Formula & Space group & Functional & Result \\
\hline
Sc3GaO6 & R3 & r²SCAN & theoretical band gap 4.87 eV \\
Si3GeO8 & Immm & SevenNet-0 (machine-learned potential) & energy relative to the composition-weighted average of SiO$_{2}$ and GeO$_{2}$ in their P42/mnm forms 22.51 meV atom⁻¹ \\